rSCAN gives the (11-20) surface of NiAuSn2 in P-3m1 (8.3 Å film) (remark: doubtful: it includes the strain energy of another functional's geometry) a surface formation energy of 1.0 J m-2.

DFT-PBEsol predicts that a neutral Sb vacancy in Al3As2Sb in Imm2 (30-atom cell, from the pure elements) has a formation energy of 3.0 eV.